According to HISS, H_i in amorphous InGaZnO4 with a low mass density of 5.24 g/cm³ (remark: a learned potential made the glass; not checked against measurements; in r2SCAN it would probably ionise first at some sites) has a standard deviation over sites of the lowest single-hop barrier (charge -1, H moves among the metals) of 0.32 eV.